Calculated properties

crystal, symmetry, theory, cell volume per atom [Å³/atom]
SnGeSe₂, P4/mmm, GGA-PBEsol, 24
Co₄AgNi, P6̄m2, MS-B86bl, 12